First-principles data

Formula, System, Functional, Remark, Change in energy once the other metal atoms can change sites [eV]
fivefold-coordinated site on FeF3(01-12), "vacancy left by removing a top Fe atom (originally bonded to 5 F) and 3 F, 1.33 nm^2 surface supercell", r2SCAN+rVV10, not checked against measurements, -0.50